DFT results

According to DD-RSH-CAM with spin-orbit coupling, O6Sn2Zr (Pca21) has a theoretical excess of the smallest direct bandgap over the fundamental bandgap at the DD-RSH-CAM level of 0.00 eV. At the r2SCAN+rVV10 with independent particles and HSE06's gap level, Ag2HgSiSe3S (Cm) shows a spread of the absorption onset energy E_onset between polarisations of 0.46 eV, a high-frequency dielectric constant ε∞ in the independent-particle approximation of 7.62, a photovoltaic efficiency limit for an absorber thickness of 500 nm of 27.8 % and an absorption coefficient at 589 nm of 6.89 per μm. According to r2SCAN+rVV10, GeTe (Cmc21) has a ΔHf of -0.01 eV atom⁻¹. As measured, GeTe (R3m) has a formation enthalpy of -7.8 kcal/mol (298 K). According to r2SCAN+U, O6VY3 (R-3) (remark: without scattering by spins) has a lattice thermal conductivity along the a axis at room temperature from the Boltzmann transport equation with r2SCAN+U of 4.58 W/mK, a lattice thermal conductivity along the b axis at room temperature (BTE, r2SCAN+U) of 4.58 W/mK, a lattice thermal conductivity along the c axis at room temperature (BTE, r2SCAN+U) of 4.34 W/mK, a largest principal value of the r2SCAN+U BTE lattice thermal conductivity tensor at room temperature of 4.58 W/mK and a κl,avg (300 K, isotopically pure, BTE, r²SCAN+U) of 4.50 W/mK.